AlTi3C in Pm-3m, spin-unpolarized
functional: r2SCAN
density: 4.19 g/cm³
cohesive energy: 5.71 eV/atom
states at Fermi level: 0.527 per eV per atom

MnFe2Ga3 in C2/m
functional: r2SCAN
density: 7.85 g/cm³
energy above competing phases: 13 meV/atom
cohesive energy: 3.66 eV/atom
states at Fermi level: 0.43 per eV per atom

Sc2GeTe in R-3m
functional: r2SCAN
density: 5.15 g/cm³
energy above competing phases: 20 meV/atom
cohesive energy: 4.73 eV/atom
states at Fermi level: 0.13 per eV per atom

SrBiO2Cl in Cmcm
functional: r2SCAN+rVV10
density: 6.17 g/cm³
energy above competing phases: -55 meV/atom
cohesive energy: 4.57 eV/atom

Cd2GeS4 in I-4
functional: r2SCAN
density: 4.22 g/cm³
energy above competing phases: 13 meV/atom
cohesive energy: 3.16 eV/atom

Fe2CuNa3O6 in C2/m
functional: r2SCAN+U
density: 4.51 g/cm³
energy above competing phases: 16 meV/atom

half-Heusler TaCoSn in F-43m
functional: r2SCAN
density: 11.48 g/cm³
energy above competing phases: -110 meV/atom
cohesive energy: 5.56 eV/atom

hexagonal GaNiMn
functional: r2SCAN
density: 7.83 g/cm³
energy above competing phases: -29 meV/atom
cohesive energy: 3.94 eV/atom
states at Fermi level: 0.39 per eV per atom

Ga3Te2S2 in C2/m
functional: r2SCAN
density: 5.54 g/cm³
energy above competing phases: 273 meV/atom
cohesive energy: 3.05 eV/atom
states at Fermi level: 0.26 per eV per atom

nickel arsenic sulfide (NiAsS) in P213
functional: r2SCAN
density: 6.01 g/cm³
energy above competing phases: -22 meV/atom
cohesive energy: 3.86 eV/atom
states at Fermi level: 0.58 per eV per atom
experiment: density 5.9 g/cm³ (gersdorffite, average for mineral)

Y2Fe2Si2C in C2/m
functional: PBEsol
density: 5.68 g/cm³
energy above competing phases: -79 meV/atom
states at Fermi level: 0.46 per eV per atom

lithium metagermanate (Li2GeO3) in Cmc21
functional: r2SCAN
density: 3.53 g/cm³
energy above competing phases: 5 meV/atom
cohesive energy: 4.72 eV/atom
experiment: density 3.5 g/cm³ (single crystal, 293 K, ultrasonic velocity)

SnY3C in Pm-3m
functional: r2SCAN+rVV10
density: 5.71 g/cm³
energy above competing phases: -38 meV/atom
cohesive energy: 5.65 eV/atom
states at Fermi level: 0.43 per eV per atom

VSc3C4 in Immm
functional: r2SCAN
density: 4.17 g/cm³
energy above competing phases: 54 meV/atom
cohesive energy: 6.46 eV/atom
states at Fermi level: 0.33 per eV per atom

Li3H2 in R-3m
functional: r2SCAN+rVV10
density: 0.74 g/cm³
energy above competing phases: 40 meV/atom
cohesive energy: 2.25 eV/atom
states at Fermi level: 0.09 per eV per atom

CdSc3N in Pm-3m
functional: r2SCAN
density: 4.91 g/cm³
energy above competing phases: -99 meV/atom
cohesive energy: 4.71 eV/atom
states at Fermi level: 0.16 per eV per atom

Sc2SiS in Cmcm
functional: r2SCAN
density: 3.48 g/cm³
energy above competing phases: 0 meV/atom
cohesive energy: 5.42 eV/atom
states at Fermi level: 0.44 per eV per atom

Sc2BiSe in R-3m
functional: r2SCAN+rVV10
density: 6.75 g/cm³
energy above competing phases: 47 meV/atom
cohesive energy: 4.73 eV/atom
states at Fermi level: 0.51 per eV per atom

Bi3Ca7O2 in I4/mmm
functional: r2SCAN+rVV10
density: 5.25 g/cm³
energy above competing phases: 55 meV/atom
cohesive energy: 4.16 eV/atom
states at Fermi level: 0.34 per eV per atom

brannerite-type zinc metavanadate in C2/m
functional: r2SCAN
density: 4.36 g/cm³
energy above competing phases: 5 meV/atom
cohesive energy: 5.43 eV/atom
experiment: ZnV2O6 (C2): density 4350 kg/m³

μ-phase Ni6Ta7
functional: r2SCAN
density: 14.54 g/cm³
energy above competing phases: 13 meV/atom
cohesive energy: 6.66 eV/atom
states at Fermi level: 0.95 per eV per atom

ZrCaAs2 in I41/amd
functional: r2SCAN
density: 5.12 g/cm³
energy above competing phases: 71 meV/atom
cohesive energy: 4.71 eV/atom
states at Fermi level: 0.10 per eV per atom

Al4YLa in F-43m
functional: r2SCAN
density: 4.35 g/cm³
energy above competing phases: 28 meV/atom
cohesive energy: 4.27 eV/atom
states at Fermi level: 0.81 per eV per atom

Hf2Ni21B6 in Fm-3m
functional: r2SCAN
density: 9.55 g/cm³
energy above competing phases: -14 meV/atom
cohesive energy: 5.47 eV/atom
states at Fermi level: 0.65 per eV per atom